First-principles data

the study of a defect (r2SCAN+rVV10, against HSE06's band edges) predicts that interstitial H in Na2ZrS3 [C2/m] has a defect formation energy at mid-gap under the most favorable growth conditions of 1.14 eV. the study of a defect (r2SCAN, against HSE06's band edges) predicts that the Ge_V defect in O₄RhV [Cmcm, no. 63] has a defect formation energy at mid-gap under the most favorable growth conditions of 1.34 eV, a defect emission peak energy of 1.88 eV and a classical capture barrier of 9.86 eV. the study of a defect (r2SCAN, against HSE06's band edges) gives the Hᵢ defect in Ag₂HgO₂ [P4₃2₁2, no. 96] a defect formation energy at mid-gap under the most favorable growth conditions of 0.64 eV. the study of a defect (r2SCAN+rVV10, against HSE06's band edges) predicts that the Hᵢ defect in spinel MgTe₄Y₂ has a defect formation energy at mid-gap under the most favorable growth conditions of 1.59 eV. the study of a defect (r2SCAN, against HSE06's band edges, with one trapped carrier's self-interaction removed) gives the P_S defect in Be₃Li₂S₄ [P4̄m2, no. 115] a defect formation energy at mid-gap under the most favorable growth conditions of 0.44 eV. the study of a defect (r2SCAN+rVV10, against HSE06's band edges) gives Cu vacancy in LiSr2Cu3Se4 [P21/m] a defect formation energy at mid-gap under the most favorable growth conditions of -0.39 eV. the study of a defect (r2SCAN, against HSE06's band edges) predicts that the Hᵢ defect in MgS₄Sc₂ [Fd3̄m, no. 227] has a defect formation energy at mid-gap under the most favorable growth conditions of 1.42 eV. the study of a defect (r2SCAN+rVV10, against HSE06's band edges) predicts that the Hᵢ defect in BrCuTe₂ [P2₁/c, no. 14] has a defect formation energy at mid-gap under the most favorable growth conditions of 1.57 eV. the study of a defect (r2SCAN, against HSE06's band edges) gives the N_O defect in Bi₃O₈Re [I2₁3, no. 199] a defect formation energy at mid-gap under the most favorable growth conditions of 2.21 eV. the study of a defect (r2SCAN, against HSE06's band edges, with one trapped carrier's self-interaction removed) predicts that the Ge_Sb defect in PbSb2O6-type O₆Sb₂Sr has a defect formation energy at mid-gap under the most favorable growth conditions of 1.29 eV. the study of a defect (r2SCAN+rVV10, against HSE06's band edges) gives the Hᵢ defect in Br₉Cs₃Sb₂ [P3̄m1, no. 164] a defect formation energy at mid-gap under the most favorable growth conditions of 1.81 eV. the study of a defect (r2SCAN+rVV10, against HSE06's band edges) predicts that the Hᵢ defect in BI₇Pb₂ [P1, no. 1] has a defect formation energy at mid-gap under the most favorable growth conditions of 1.99 eV.